DD-RSH-CAM + a hydrogenic model with r2SCAN's band mass predicts that substitutional Zn on the As site in monoclinic arsenic(III) selenide (As<sub>2</sub>Se<sub>3</sub>) (space group C2/m) (4i Wyckoff site, 6 Se neighbours, mean distance 2.68 Å) (remark: this method missed its lab check) has a (−1/0) defect level above the top of the valence band of 0.00 eV and a (−1/0) defect level below the bottom of the conduction band of 0.94 eV.
DD-r2SCAN predicts that substitutional Cu on the Ga site in cubic gallium(III) arsenide (lowest formation energy configuration for each q) has a (−2/−1) defect level above the top of the valence band of 0.57 eV, a d(E<sub>T</sub> − E<sub>V</sub>)/dp, -1/-2 level of 7 meV/GPa and a rate of change with pressure of E<sub>C</sub> − E<sub>T</sub> for the (-1/-2) level of 107 meV/GPa. As measured, GaAs (F-43m) has a defect level above the valence band of 0.15 eV (for Cu, double acceptor, first ionisation level).
DD-r2SCAN gives substitutional Fe on the Si site in sinoite (disilicon dinitride oxide) (lowest formation energy configuration for each q) (remark: not checked against measurements) a (−1/0) defect level above the top of the valence band of 1.78 eV, a d(E<sub>T</sub> − E<sub>V</sub>)/dp, 0/-1 level of 18 meV/GPa and a rate of change with pressure of E<sub>C</sub> − E<sub>T</sub> for the (0/-1) level of 45 meV/GPa.
HSE predicts that substitutional Ta on the Ga site in CuAu-ordered GaAlAs<sub>2</sub> (space group P-4m2) (alloy with an ordered atomic arrangement) (remark: spin-orbit coupling matters here, and is left out; less sure for a partly filled d or f shell; a charge may not be stable) has a (+1/+2) defect level above the top of the valence band of 0.26 eV and a (+1/+2) defect level below the bottom of the conduction band of 1.58 eV.
HSE predicts that substitutional As on the Ga site in zinc-blende gallium(III) antimonide (remark: an unsure finite-size correction; spin-orbit coupling matters here, and is left out) has a (0/+1) defect level above the top of the valence band of 0.44 eV and a (0/+1) defect level below the bottom of the conduction band of 0.44 eV.
DD-PBE0 on r2SCAN geometries predicts that sp²-bonded a-BN with one extra Ca atom (averaged over the lowest-energy site in each cell) (remark: not checked against measurements; the glass is a bond-switching model; the guest binds to a flaw of the glass in some cells; this method may prefer other sites; a charge between them is left out, as it didn't stay on the guest) has a (0/+2) defect level above the top of the valence band of 1.96 eV.
HISS gives the H-vacancy pair (H<sub>i</sub>–V<sub>Ge</sub>) in germanium-I (μ<sub>tot</sub>(q = 0) = 1 μB, μ<sub>tot</sub>(q = -1) = 0 μB) (remark: the spin is unsure; this method missed its lab check) a (−1/0) defect level above the top of the valence band of 0.40 eV and a (−1/0) defect level below the bottom of the conduction band of 0.66 eV.
HSE gives Ti on W's site beside O on Se's site in free-standing monolayer 2H-WSe2 (remark: such values missed their lab check) a (−1/0) defect level above the top of the valence band of 0.72 eV, a (−1/0) defect level below the bottom of the conduction band of 1.36 eV, a (0/-1) charge transition level relative to the vacuum level of -4.76 eV, a (−2/−1) defect level above the top of the valence band of 1.74 eV, a (−2/−1) defect level below the bottom of the conduction band of 0.34 eV and a (-1/-2) charge transition level relative to the vacuum level of -3.74 eV.
dielectric-dependent range-separated hybrid r2SCAN predicts that Mn_Mo–V_Te complex in free-standing monolayer 2H-MoTe<sub>2</sub> (remark: the defect holds the carrier little better than the perfect sheet does; such values missed their lab check) has a (−2/−1) defect level above the top of the valence band of 1.95 eV, a (−2/−1) defect level below the bottom of the conduction band of -0.05 eV and a (-1/-2) charge transition level relative to the vacuum level of -3.45 eV.
r2SCAN+rVV10 with HSE06 band edges predicts that Cl on S's site in 3R-MoS2 (space group R3m) (on the 3a site with 3 Mo neighbours at a mean 2.40 Å) (remark: this method missed its lab check) has a (0/+1) defect level above the top of the valence band of 0.96 eV and a (0/+1) defect level below the bottom of the conduction band of 0.47 eV.
HSE gives substitutional Li on the Ta site in B-tantalum(V) oxide (remark: the host's gap is unsure) a (+1/+2) defect level above the top of the valence band of 0.76 eV, a (+1/+2) defect level below the bottom of the conduction band of 4.00 eV, a (0/+1) defect level above the top of the valence band of 1.49 eV, a (0/+1) defect level below the bottom of the conduction band of 3.27 eV, a (−1/0) defect level above the top of the valence band of 1.81 eV and a (−1/0) defect level below the bottom of the conduction band of 2.95 eV.
G0W0 from r2SCAN + r2SCAN relaxation energies gives substitutional In on the C site in 4H-carborundum (lattice site of multiplicity 2 and Wyckoff letter b, bonded to 4 Si, bond lengths averaging 1.88 Å) (remark: the host's gap may be too narrow; not converged with the cell's size; not checked against measurements) a (−1/0) defect level above the top of the valence band of 2.23 eV.
r2SCAN+rVV10 predicts that S-substitutional Cl in freestanding ML 1T-PtS<sub>2</sub> (remark: such values missed their lab check) has a (0/+1) defect level above the top of the valence band of 1.03 eV, a (0/+1) defect level below the bottom of the conduction band of 1.04 eV, a (+1/0) charge transition level relative to the vacuum level of -5.65 eV, a (−1/0) defect level above the top of the valence band of 2.06 eV, a (−1/0) defect level below the bottom of the conduction band of 0.00 eV and a (0/-1) charge transition level relative to the vacuum level of -4.62 eV.
HSE predicts that substitutional Cr on the Hf site in monoclinic hafnium zirconate (HfZrO<sub>4</sub>) (space group Pc) (ordered alloy, lowest-energy configuration for each charge state) (remark: not checked against measurements) has a (−2/−1) defect level above the top of the valence band of 4.22 eV, a d(E<sub>T</sub> − E<sub>V</sub>)/dp, -1/-2 level of 25 meV/GPa and a rate of change with pressure of E<sub>C</sub> − E<sub>T</sub> for the (-1/-2) level of -15 meV/GPa.
DD-RSH-CAM predicts that substitutional Br on the O site in rutile titania (space group P4<sub>2</sub>/mnm) (remark: this method missed its lab check) has a (0/+1) defect level above the top of the valence band of 3.47 eV and a (0/+1) defect level below the bottom of the conduction band of 0.61 eV.
HSE gives substitutional Rh on the Hf site in monoclinic hafnium dioxide (spin-polarized, total moment 0 μB at charge state -3 and 1 μB at charge state -4, not the lowest-energy structure but a metastable one at charge state -3) (remark: one charge is never the lowest (negative U)) a (−4/−3) defect level above the top of the valence band of 4.77 eV and a (−4/−3) defect level below the bottom of the conduction band of 0.95 eV.
r2SCAN+rVV10 with spin–orbit coupling gives an adatom of H on free-standing monolayer WS2 (2H) under 2% biaxial tension (remark: the same atoms are lower as another defect; such values missed their lab check) a (0/+1) defect level above the top of the valence band of 0.86 eV, a (0/+1) defect level below the bottom of the conduction band of 0.57 eV and a (+1/0) charge transition level relative to the vacuum level of -4.93 eV.
HSE predicts that substitutional Pt on the Al site in α-aluminium oxide (remark: spin-orbit coupling matters here, and is left out; less sure for a partly filled d or f shell; the host's gap may be too narrow) has a (0/+1) defect level above the top of the valence band of 4.05 eV, a (0/+1) defect level below the bottom of the conduction band of 4.06 eV, a (−1/0) defect level above the top of the valence band of 4.76 eV and a (−1/0) defect level below the bottom of the conduction band of 3.35 eV.
HSE predicts that substitutional As on the Al site in rhombohedral lanthanum aluminum oxide (space group R-3c) (remark: r2SCAN misplaces the host's 4f levels; the host's gap may be too narrow) has a (0/+2) defect level above the top of the valence band of 3.79 eV and a (0/+2) defect level below the bottom of the conduction band of 1.63 eV.
HSEsol predicts that a vacancy on the Si sublattice in zircon-type hafnium orthosilicate (lowest formation energy configuration for each q) (remark: the same atoms are lower as another defect; not checked against measurements) has a (−1/0) defect level above the top of the valence band of 2.32 eV, a d(E<sub>T</sub> − E<sub>V</sub>)/dp, 0/-1 level of -1 meV/GPa and a rate of change with pressure of E<sub>C</sub> − E<sub>T</sub> for the (0/-1) level of 24 meV/GPa.
DD-RSH-CAM predicts that Se on N's site in h-BN (space group P63/mmc) (remark: this method missed its lab check) has a (0/+1) defect level above the top of the valence band of 4.73 eV, a (0/+1) defect level below the bottom of the conduction band of 2.00 eV, a (−1/0) defect level above the top of the valence band of 5.20 eV and a (−1/0) defect level below the bottom of the conduction band of 1.53 eV.
r2SCAN with HSE06 band edges predicts that Br on a lattice site in diamond (carbon) (remark: an unsure finite-size correction; the host's gap may be too narrow) has a (+2/+3) defect level above the top of the valence band of 0.38 eV, a (+2/+3) defect level below the bottom of the conduction band of 4.92 eV, a (+1/+2) defect level above the top of the valence band of 1.60 eV and a (+1/+2) defect level below the bottom of the conduction band of 3.70 eV.
G0W0 from r2SCAN + r2SCAN relaxation energies predicts that substitutional As on the O site in ferroelectric LN (space group R3c) (remark: the host's gap is unsure; not converged with the cell's size; not checked against measurements) has a (−1/+1) defect level above the top of the valence band of 3.95 eV.
DD-PBE0 on r2SCAN geometries predicts that an extra Cd atom in fluorosilicate glass (SiOF) with 7% F (averaged over the lowest-energy site in each cell) (remark: not checked against measurements; the glass is a bond-switching model) has a (+1/+2) defect level above the top of the valence band of 4.74 eV and a (0/+1) defect level above the top of the valence band of 5.61 eV.